monolayer Al2Te3 in the α-In2Se3 structure, uniform polarization reversal at fixed lattice, starting with the fourfold metal below and sixfold above, s is the path length over all atoms
functional: r2SCAN+rVV10
remark: not checked against measurements
electrostatic potential discontinuity Δφ(s = 0.28 Å), upper vacuum minus lower: -1.43 V
electrostatic potential discontinuity Δφ(s = 0.56 Å), upper vacuum minus lower: -1.38 V
electrostatic potential discontinuity Δφ(s = 0.84 Å), upper vacuum minus lower: -1.30 V
electrostatic potential discontinuity Δφ(s = 1.14 Å), upper vacuum minus lower: -1.17 V
electrostatic potential discontinuity Δφ(s = 1.44 Å), upper vacuum minus lower: -1.04 V
electrostatic potential discontinuity Δφ(s = 1.75 Å), upper vacuum minus lower: -0.86 V

a single Au adatom on Pt(111) under 3% of biaxial tension
functional: DFT-PBEsol
remark: the same calculation in r2SCAN+rVV10 missed its lab check on metal adatoms
E_ad, free-atom reference (negative for exothermic adsorption): -3.479 eV

decomposition of adsorbed SiI3N(C(CH3)(NCH3))(CH3) to adsorbed SiI2N(C(CH3)(NCH3))(CH3) and adsorbed I over the Co/Si-terminated (110) surface of CoSi2
functional: rev-vdW-DF2
remark: the saddle has no imaginary mode on a rigid slab; DFT didn't follow the whole path
Si–I distance in the transition state, breaking bond: 2.55 angstrom
Q_ads^TS (Bader, net): -1.14 e
ZPE correction to the forward barrier: -0.01 eV

cleavage of Si-C in Si(OH)3-C2H5(aq) under acid hydrolysis by H3O⁺, cluster model of an as-deposited or plasma-exposed low-k dielectric film, 3 further explicit waters, etchant at 1 mol/L, dissociative path
functional: LC-ωPBE-D3(BJ)/SMD//B3LYP-D4
remark: this method missed its lab check; the change with temperature is unreliable; probably too high, as the hydronium must stay beside the bond
log10 k (Eyring, per bond, k in s⁻¹, 80 °C, 1 M etchant): -14.4
log10 k (Eyring, per bond, k in s⁻¹, 160 °C, 1 M etchant): -11.1

bare θ-TaN(0001), ending in Ta, Si atom (in C2H6Si; bonded to 2 C, and to 3 Ta of the surface) of reacted SiMe3Cl (split into C2H6Si (on Ta), CH3 (on Ta) and Cl (on Ta)), coverage 1.12 per nm²
functional: RPBE ΔSCF on r2SCAN+rVV10 geometries
remark: not checked against measurements; the surface is metastable, as it has a lower form; other products may be lower
work-function-corrected Si 2p3/2 BE shift (adsorbate-free surface Φ added) relative to Si bonded to 3 C and Cl in gas-phase TMSCl: -2.47 eV

dissociation of adsorbed CH3CH2OH into adsorbed CH3CH2O and H on I-precovered Mo(110) (5.3 I atoms per nm²), 1.12 nm² cell
functional: optB88-vdW//rev-vdW-DF2
remark: not checked against measurements; the layer rearranges into a higher form than its reference, and a lower one may exist
surface reaction energy ΔE, each adsorbate in its own cell: -1.01 eV

reaction AlH2(hfac)* → AlH2* + hfac* on Al/Cu-terminated θ-CuAl2(101), hfac: hexafluoroacetylacetonate
functional: rev-vdW-DF2
remark: this method puts whole depositions too far uphill; the surface itself rearranges
surface reaction energy ΔE, each adsorbate in its own cell: 0.72 eV

cubic indium(III) oxide, vacancy-magnesium pair (V_In–Mg_In), on the In site with 6 O neighbours at a mean 2.18 Å and the In site with 6 O neighbours at a mean 2.19 Å, net spin 3 μB at charge +1 and 2 μB at charge 0
functional: DFT-r2SCAN
remark: the same atoms are lower as another defect; from an extrapolated curve; such barriers missed their lab check, and real ones can be far lower
height of the crossing point above the initial-state minimum in the configuration coordinate diagram, electron capture at q = +1: 0.70 eV

Al3N4Y (space group Cm), substitutional beryllium impurity at the yttrium site, an ordered alloy
functional: r2SCAN with HSE06 band edges
remark: this method missed its lab check
maximum stable charge state, q_max: 1 e
lowest stable charge state q: -1 e

cleavage of oxygen from surface-bound CH3O, with CH3 and O both staying adsorbed, on Ni2Al3(10-11) terminated by aluminum
functional: harmonic transition-state theory on optB88-vdW//rev-vdW-DF2
remark: the same calculation in rev-vdW-DF2 missed its lab check on barriers
log10 k_fwd (s⁻¹) at 200 °C: -1.8
log10 k_fwd (s⁻¹) at 300 °C: 1.0
log10 k_fwd (s⁻¹) at 400 °C: 3.0
log10 k_b (s⁻¹ per site, unit coverages) at 300 °C: -14.3

clean GaN(10-10) surface, one impact of a neutral 15 eV Ar atom, incident along the normal, aimed at a point 0.1 Å from the middle of the widest gap between the top atoms, on a line that passes 1.64 Å from N at the top and 1.73 Å from Ga 0.3 Å below the top, slab at 0 K
functional: r2SCAN molecular dynamics
remark: not checked against measurements; one trajectory, not a mean
number of substrate bonds left broken: 0.00

gallium phosphide (GaP), silicon-oxygen pair (Si_Ga–O_P), charge +1, spin 1/2, about Cs symmetry, nucleus: Ga with 3 P at 2.33 to 2.36 Å, with the most spin, mean of 2 alike
functional: DFT-HSE06
remark: this charge is never the stable one
Voronoi atomic spin population ρ: 0.241 electrons
s-orbital spin population in the atom's PAW sphere: 0.038 electrons
p contribution to the site's PAW-sphere spin magnetisation: 0.130 electrons
integrated d spin density inside the atomic PAW sphere: 0.001 electrons

single He atom inserted into amorphous W2N, mean over cells, no tunneling
functional: RPBE + harmonic transition-state theory on rescaled r2SCAN geometries and vibrations
remark: not checked against measurements; leaves out a cell with no converged saddle; for H in metallic glasses such barriers are mostly above the measured ones; a learned potential made the glass; may be off by several orders of magnitude
log₁₀[D(25 °C)/(m²/s)]: -58.4
log₁₀[D(100 °C)/(m²/s)]: -48.0
log₁₀[D(400 °C)/(m²/s)]: -29.5

one adsorbed magnesium atom at a step with a triangular microfacet (B type) on the (0001) surface of hafnium
functional: transition-state theory on r2SCAN+rVV10 with PBEsol's prefactor
remark: this method missed its lab check on barriers; the slab's magnetism may be an artefact
on-terrace surface-diffusion hopping rate per path at 25 °C: 1.2e+10 s⁻¹
on-terrace surface-diffusion hopping rate per path at 100 °C: 3.6e+10 s⁻¹
on-terrace surface-diffusion hopping rate per path at 250 °C: 1.3e+11 s⁻¹

amorphous oxide of In and Ga in the atomic ratio 1:2, O atom (bonded to 1 In and 2 Ga at 1.85 to 2.16 Å), defect-free, quenched sample 5
functional: DFT-r2SCAN
remark: such values missed their lab check; a learned potential made the glass
¹⁷O quadrupolar coupling constant C_Q: 5.53 MHz
asymmetry parameter η of the electric field gradient tensor: 0.78

amorphous In-Ga-Zn-O (In:Ga:Zn = 1:1:4), Zn atom (bonded to 5 O at 1.92 to 2.39 Å), defect-free, quenched sample 5
functional: HSE06 on r2SCAN geometries
remark: such values missed their lab check; a learned potential made the glass
⁶⁷Zn NQCC (C_Q): -28.0 MHz

amorphous In-Zn oxide (In:Zn = 1:1), O atom (bonded to 4 Zn; 2.75 Å from the defect) at an O vacancy (charge 0; the missing O was bonded to 1 In and 2 Zn; nearest metals Zn at 1.7 Å, In at 1.8 Å, Zn at 2.3 Å, Zn at 3.4 Å and Zn at 3.5 Å)
functional: HSE06 on r2SCAN geometries
remark: such values missed their lab check; a learned potential made the glass; the structure isn't a minimum in HSE06
¹⁷O quadrupolar coupling constant C_Q: 3.35 MHz

monoclinic hafnia (space group P2_1/c), sulfur-carbon pair (S_O–C_O), charge +1, spin 1/2, on the O site with 3 Hf at a mean 2.08 Å and the O site with 3 Hf at a mean 2.08 Å, about C1 symmetry, nucleus: O with 3 Hf at 2.04 to 2.27 Å, 2.71 Å from the atom with the most spin
functional: r2SCAN on HSE06 geometries
remark: in a test radical the isotropic part was over 25% off the all-electron value
isotropic hyperfine parameter a for ¹⁷O: -9.52 MHz
¹⁷O anisotropic HFCC A_aniso (A∥ = A_iso + 2A_aniso): -5.58 MHz

HfF4(100), ligand transfer F* + SiBr4 → Br* + SiFBr3, which hands Br to a top Hf atom (originally bonded to 6 F), 1.52 nm² cell
functional: r2SCAN+rVV10
remark: this method missed its lab check on barriers; a more strongly bound state lies off this path; the product has a lower form
overall energy barrier, desorption included (largest energy rise from any state to any later state): 0.82 eV

a single Pt adatom on bare TaC(100)
functional: transition-state theory on r2SCAN+rVV10
remark: this method missed its lab check on barriers
adatom hop rate per path along the easy diffusion direction at 25 °C: 530000 s⁻¹
adatom hop rate per path along the easy diffusion direction at 100 °C: 9.8e+06 s⁻¹
adatom hop rate per path along the easy diffusion direction at 250 °C: 2.8e+08 s⁻¹
adatom hop rate per path along the easy diffusion direction at 400 °C: 1.7e+09 s⁻¹

wurtzite AlN (space group P63mc), B on Al's site next to Li on Al's site, charge -2, atom: B with 4 N at 1.54 to 1.74 Å, part of the defect
functional: PBEsol ΔSCF on r2SCAN geometries
remark: such values missed their lab check, which had only other elements
B 1s BE shift referenced to the boron-on-aluminum defect with charge 0: -1.20 eV

amorphous InGaZnO4 slab bearing 6.9 OH per square nanometer of surface, band of the bend of OH bonded to Al, Ga and In (the higher in wavenumber of 2 such; one mode per cell) at the reacting site after the step O-H* + O-AlMe2* → (O)2AlMe* + CH4 (earlier: AlMe3 monomer binds at O-H and loses Me as CH4), 1.2 nm² cell
functional: r2SCAN+rVV10
remark: not checked against measurements; one small patch, and a learned potential made the glass; noisy force constants; the product may have lower forms
infrared intensity I_⊥ (per cell, field perpendicular to the surface plane): 27 km/mol

nitrogen on the oxygen site near the interface of a-HfO2 on a-InGaZn4O7, 2.7 Å into the amorphous InGaZn4O7 from interface 1
functional: DFT-HSE06
remark: one site in one model; a metastable level; the glass itself may hold the carrier; includes a wider rearrangement of the stack; an unsure charge correction; its depth differs with its charge; this method missed its lab check
+4/+3 CTL referenced to the VBM of amorphous InGaZn4O7: 2.35 eV

amorphous Sc2O3 with one added Na atom, charge +1, mean over cells
functional: r2SCAN+rVV10 on r2SCAN geometries
remark: not checked against measurements; a learned potential made the glass; a lower path may be missing
migration energy barrier to a distance of 10 Å, referenced to the lowest site: 1.96 eV